Computed values

We ran optB88-vdW//rev-vdW-DF2 on Hacac adsorbed on Mo(111) (Hacac: acetylacetone (enol)) (remark: the same calculation in rev-vdW-DF2 missed its lab check on binding energies) and found that its harmonic free energy of adsorption at 10 Pa (200 °C) is -1.09 eV, its harmonic free energy of adsorption at 10 Pa (300 °C) is -0.78 eV and its harmonic free energy of adsorption at 10 Pa (400 °C) is -0.48 eV.